## hexagonal LaCu2Ag3 in P6/mmm, no. 191
SevenNet-l3i5 (machine-learned potential) results
lowest optical phonon at the zone centre (negative if imaginary): 28.58 cm⁻¹

## trigonal BaGe2 in P-3m1, no. 164
HISS results
lowest optical phonon at the zone centre (negative if imaginary): 102.7 cm⁻¹

## orthorhombic Tl2H2I3Br in Fmm2, no. 42
DFT-PBEsol results
lowest optical phonon at the zone centre (negative if imaginary): 19.68 cm⁻¹

## Pb3O4 in P21/c, on the lattice of Sn3O4
rVV10 results
lowest optical phonon at the zone centre (negative if imaginary): 54.17 cm⁻¹

## tetragonal CuZnHgBO4 in I-4, no. 82
MACE-MPA-0 (machine-learned potential) results
lowest optical phonon at the zone centre (negative if imaginary): -29.99 cm⁻¹

## hexagonal Sc3IrGa2Al3 in P-62m, no. 189
DFT-PBEsol results
lowest optical phonon at the zone centre (negative if imaginary): 122.1 cm⁻¹
resistivity from phonons at 300 K (in the basal plane): 33.02 μΩ cm
resistivity from phonons at 300 K (along c): 23.92 μΩ cm
electron-phonon coupling constant λ: 0.225
electrons' mean free path at 300 K: 9.471 nm

## cubic BAsO4 in F-43m, no. 216
DFT-PBEsol results
lowest optical phonon at the zone centre (negative if imaginary): -209.5 cm⁻¹
mean electronic relative permittivity: 2.557
long-wavelength refractive index (mean over directions): 1.599
birefringence (extraordinary less ordinary index): 0.000
measured: BAsO4 (tetragonal, I-4): refractive index = 1.68 (at 589 nm)

## trigonal LaInCN2O2 in P3m1, no. 156, in the unit cell of LaYCN2O2
DFT-r2SCAN results
lowest optical phonon at the zone centre (negative if imaginary): 73.34 cm⁻¹
mean electronic relative permittivity: 4.470
long-wavelength refractive index (mean over directions): 2.114
birefringence (extraordinary less ordinary index): 0.319

## monoclinic BaCaFe in P2_1/m, no. 11
PET-OMat-S (machine-learned potential) results
lowest optical phonon at the zone centre (negative if imaginary): 49.54 cm⁻¹

## tetragonal NbIn2 in P4/mmm, no. 123
DFT-HSE06 results
lowest optical phonon at the zone centre (negative if imaginary): 65.23 cm⁻¹

## cubic TaMnIrAl in F-43m, no. 216
MACE-MPA-0 (machine-learned potential) results
lowest optical phonon at the zone centre (negative if imaginary): 152.0 cm⁻¹

## hexagonal Zr3Cu2AuAl3 in P-62m, no. 189
PET-MAD-S 1.6 (machine-learned potential) results
lowest optical phonon at the zone centre (negative if imaginary): 99.53 cm⁻¹

## rhombohedral B5PAs3Sb in R3m, no. 160
PET-OMat-S (machine-learned potential) results
lowest optical phonon at the zone centre (negative if imaginary): 82.46 cm⁻¹
mean lattice thermal conductivity at 300 K: 192.8 W/(m K)
lattice thermal conductivity across the c axis at 300 K: 252.6 W/(m K)
mean lattice thermal conductivity at 300 K with a single isotope of each element: 212.7 W/(m K)

## BTeF in R3m
DFT (LDA) results
lowest optical phonon at the zone centre (negative if imaginary): 182.8 cm⁻¹

## rhombohedral KScTe2 in R-3m, no. 166
DFT-PBEsol results
lowest optical phonon at the zone centre (negative if imaginary): 92.82 cm⁻¹

## trigonal BaSr2MgSi2O8 in P-3m1, no. 164
MACE-MPA-0 (machine-learned potential) results
lowest optical phonon at the zone centre (negative if imaginary): 43.55 cm⁻¹